DFT results

formula & space group & system & functional & remark & distance from the K atom to its nearest neighbour, B (charge -1) [Å] \\
\hline
BN & F-43m & interstitial K & r²SCAN & this charge state isn't settled & 1.77 \\